DFT results

Formula & Case & Theory & Remark & Result \\
\hline
Mo(110) with adsorbed cyclo-CCCHCH(O)CHCH & - & r2SCAN+rVV10//rev-vdW-DF2 & the same calculation in rev-vdW-DF2 missed its lab check; some starts fell apart, so it may be short-lived & formation energy (against H2O(g), CH4(g) and H2(g)) 5.50 eV \\
clean GaN(000-1)-(2×2) with Ga adatoms & reaction NH3(g) → NH2* + H* (dissociative adsorption; NH2 goes to the Ga adatom and H to the N rest atom) at an adatom and the nearest rest atom (bare Ga and bare N), 1.05 nm² cell & RPBE//r2SCAN+rVV10 & not checked against measurements & adsorption energy before reaction (negative if bound) -0.89 eV; reaction energy (from the separated reactants to the product) -2.36 eV \\